compound & space group & method & calculated widest gap near the Fermi level [eV] & calculated gap between filled and empty levels [eV] \\
\hline
Ba6ZrO8 & I4/mmm & GW (G0W0 from HSE06) & 4.144 & 4.144 \\